First-principles data

Formula & Space group & System & Method & Remark & Result \\
\hline
ordered Cd$_{0.625}$Zn$_{0.375}$S$_{0.375}$Se$_{0.625}$ & P3m1, no. 156 & - & r2SCAN+SOC & - & calculated largest eigenvalue gap in the neighborhood of the Fermi level 0.918 eV; calculated E$_{gap}$ (HOMO-LUMO) 0.918 eV \\
Fe2Pt2PdNi2 & C2/m & - & DFT-r2SCAN & - & unit cell dimension a 8.285 Å; cell length b 3.779 Å; lattice parameter c 5.949 Å; calculated density 13.08 g/cc; mean nearest-neighbour (NN) spacing 2.576 Å; lattice angle β of the conventional cell 98.52 degrees \\
InZr$_{7}$ & Fm$\bar{3}$m, no. 225 & neutral Zr vacancy defect ($\mathrm{v_{Zr}}$) (next to 2 In and 10 Zr), In-rich environment, 32 atoms per supercell & SOGGA11 & doubtful: it includes the strain energy of another functional's geometry & ΔE$_{f}$ 1.39 eV \\
AuCaZn$_{2}$ & Cmcm, no. 63 & - & DFT (LDA) & - & density of electronic states g(E) within roughly 0.2 eV on either side of the Fermi level 0.552 states/eV per atom \\
Ca$_{2}$NiZn$_{7}$ & P$\bar{4}$m2, no. 115 & neutral Zn vacancy defect ($\mathrm{v_{Zn}}$) (site 1 of 5), relative to the pure elements, supercell of 30 atoms & OFR2 & doubtful: it includes the strain energy of another functional's geometry & ΔE$_{f}$ 0.64 eV \\
Bi$_{2}$SY$_{3}$ & P$\bar{3}$m1, no. 164 & (10$\bar{1}$0)-oriented surface, 14.6 Å thick film & DFT-HSE06 & doubtful: it includes the strain energy of another functional's geometry & E$_{surf}$ 1.16 J/m² \\
CMoW & P$\bar{3}$m1, no. 164 & - & DFT (LDA) & doubtful: it includes the strain energy of another functional's geometry & ΔE$_{f}$ -0.09 eV/atom \\
ordered In$_{0.6}$Al$_{0.4}$P$_{0.6}$Sb$_{0.4}$ & Cm, no. 8 & substitutional Si on the P site ($\mathrm{Si_{P}}$) (site 3 of 3), 1-in-9 replacement & r2SCAN-L & - & calculated largest eigenvalue gap in the neighborhood of the Fermi level 0.727 eV; calculated E$_{gap}$ (HOMO-LUMO) 0.000 eV \\